reaction Sc(cyclo[C(CH2)CHCHCHCH])(MeCp)2* → Sc(MeCp)2* + cyclo[C(CH2)CHCHCHCH]* on Al/Sc-terminated Al3Sc(111) / harmonic transition-state theory on RPBE//rev-vdW-DF2 (remark: the path may rise further; the path may not begin at the reactant's pose; only an estimate, as no saddle converged) / log10 of the reverse rate coefficient in s⁻¹ per surface site at 300 °C, for unit coverages of the reacting species: 8.1
clean Mo(110), Zn atom (bonded to 2 C, and to 4 Mo of the surface) of intact adsorbed ZnEt2, adsorbate coverage of 0.89 per nm² / PBEsol ΔSCF on r2SCAN+rVV10 geometries (remark: not checked against measurements; at best metastable, as a reacted form is lower) / core-level Zn 2p3/2 binding-energy shift (relative to Zn bonded to 2 C in gaseous ZnEt2, after adding the adsorbate-free surface's work function): -2.43 eV
a 5-atom Ag cluster on Si(111), with one CH3 on each top Si atom, lowest heaped or upright form / r2SCAN+rVV10 / shortest intracluster Ag–Ag distance: 2.66 Å / nearest-neighbour distance to surface H: 2.53 Å / Bader charge transfer from the cluster to the support (positive when the cluster loses electrons): 0.03 e / m_s of the cluster (Hirshfeld, net): 0.9 Bohr magnetons / cluster adhesion energy referenced to the unrelaxed gas-phase cluster in its supported shape (positive means bound): 0.67 eV
Ti3B4 in Immm / PBEsol + Boltzmann transport (remark: the same calculation in r2SCAN missed its lab check) / electrical resistivity due to phonon scattering at 295 K, current along a: 7.99 μΩ cm / b-axis phonon-limited resistivity at 295 K: 15.7 μΩ cm / phonon-limited electrical resistivity along c at 295 K: 18.0 μΩ cm / orientationally averaged phonon-limited resistivity at 295 K: 12.3 μΩ cm
gaseous NiH, name: nickel monohydride / CCSD(T)//ωB97X-D3(BJ) (remark: not checked against measurements) / vertical ionization energy: 8.59 eV / first adiabatic ionization energy: 8.59 eV / vertical EA: 0.43 eV
methylated amorphous SiO₂ as a model for SiOCH, with 2.8 Si–CH₃ nm⁻² and 1.4 OH nm⁻², isopropanol adsorbed, 10 Pa gas pressure, 1.45 nm² cell / transition-state theory on r2SCAN+rVV10 (remark: not checked against measurements; one patch of a glass that a learned potential made; the slab may have a lower form) / log10(equilibrium coverage) of the molecularly adsorbed species at 250 °C, as a fraction of sites and with reactions neglected: -5.5
defect complex of an oxygen vacancy and an added fluorine atom near the a-HfO₂/a-In₃GaZn₂O₈ heterointerface, 0.5 Å from interface 2 on the amorphous In₃GaZn₂O₈ side / HSE06 (remark: one site in one model; the defect moves or rebonds away from this site; a lower structure may be missing; not checked against measurements) / passivation reaction energy referenced to F₂ molecules, with the Fermi level at mid-gap of amorphous In₃GaZn₂O₈ (negative = exothermic): -2.47 eV / energy of reaction for passivation from HF with 1/2 H₂ given off, Fermi energy at midgap of amorphous In₃GaZn₂O₈ (negative = exothermic): 0.44 eV
fluorinated monoclinic-phase ZrO₂(-111) in a rearranged configuration with surface fluorine, at an adsorbed HF loading of 6.0/nm², 1.33 nm² surface cell / HSE06//r2SCAN+rVV10 (remark: a rebuilt layer, which a real surface needn't reach) / valence-band maximum (VBM) of the upper half-slab on the absolute vacuum scale: -9.93 eV / conduction band minimum of the slab's upper half relative to vacuum: -4.36 eV